Calculated properties

compound & symmetry & case & method & remark & result \\
\hline
(10-10)-oriented CuGe2Na6 surface & R-3m & - & r²SCAN & - & surface energy 0.4 J/m2 \\
Ni4O8Sr & R-3m & neutral Ni vacancy (VNi), Ni-rich & r²SCAN & - & formation energy 4.4 eV \\
NbIn31P32 & P-43m & - & r²SCAN & the magnetic order is undecided & largest atomic moment 1.01 μB; magnetisation 0.01 T; lead of parallel spins over the best other order -2 meV per magnetic atom \\
Zn5TeS4 & I-4m2 & - & G0W0 with spin-orbit coupling & - & calculated band gap 2.4 eV \\
N5OTi6 & C2/m & - & r²SCAN+rVV10 & - & formation energy -2.2 eV/atom \\
BaTiSi3O9 & P-6c2 & neutral O vacancy & r²SCAN & - & change of the net moment by a vacancy 0.00 μB \\
CaFe2O4-type BaHo2O4 & - & - & r²SCAN & - & formation energy -3.6 eV/atom \\
(105)-oriented Mo3Ta2 surface & I4/mmm & - & r²SCAN & - & surface energy 3.0 J/m2 \\
CaGeO5Sn & C2/c & - & r²SCAN & - & magnetic moment 0.0 μB/atom \\
(010)-oriented Cu2La2O5 surface & Pbam & - & r²SCAN & on (010), next to Cu and O & energy of H2's fragments side by side in r2SCAN -0.02 eV \\
GaIn16O48Sc15 & R3 & - & r²SCANh & - & magnetic moment 0.0 μB/atom \\
V2Cr2C3 & Cmcm & (023) surface & r²SCAN & - & work function 4.1 eV \\
Co5Fe & P-3m1 & - & r²SCAN+rVV10 & - & bulk modulus 211 GPa \\
(110)-oriented CGaSc3 surface & Pm-3m & - & r²SCAN & - & surface energy 1.7 J/m2 \\
CoTa & R-3m & - & r²SCAN & - & magnetic moment 0.1 μB/atom \\
Cu3PbS4 & I-42m & - & r²SCAN & - & density 5.49 g/cm³; energy above competing phases 48 meV/atom; cohesive energy 3.63 eV/atom; states at Fermi level 0.48 per eV per atom \\
lead barysilite (O7Pb3Si2) & - & neutral O vacancy (VO) & r²SCAN & - & change of the net moment by a vacancy 0.00 μB \\
(10-14)-oriented CaN2Zr surface & R-3m & - & DFT-LDA & - & surface energy 1.2 J/m2 \\
(100)-oriented FeIrZr surface & Imma & - & r²SCAN & - & work function 4.0 eV \\
Cl24CrRh7Se36 & P1 & - & r²SCAN+rVV10 & - & density 4.20 g/cm³; energy above competing phases 16 meV/atom; cohesive energy 3.05 eV/atom \\
Al4AsSb3 & P-43m & - & r²SCAN+rVV10 & - & shear modulus 35 GPa; Young's modulus 87 GPa \\
Er2Zr3Sn4 & P63/mcm & (30-34) surface & r²SCAN & - & surface energy 1.1 J/m2 \\
(112)-oriented BeSe2Zn surface & P-4m2 & - & the study of adsorption in HSE06 (starting from r²SCAN+rVV10's structures) & - & adsorption energy of O by HSE06 1.49 eV; adsorption energy of S by HSE06 0.85 eV; adsorption energy of O less that of S by HSE06 0.63 eV \\
Ba2La3Si7 & P-62m & - & r²SCAN & - & magnetic moment 0.0 μB/atom \\